Simulation summary

- p(2×2) asymmetric-dimer reconstruction of clean Si(100), surface Si atom (bonded to 3 Si, and to Se of the adsorbate; 0.3 Å below the adsorbate-free surface's top heavy atom) beside reacted H2Se (split into HSe (on Si) and H (on Si)), coverage 0.85 per nm²: r2SCAN+rVV10 (remark: other products may be lower) shortest Si-Si bond distance 2.36 Å, longest Si–Si bond 2.44 Å, substrate–adsorbate bond distance d(Si–Se) 2.30 Å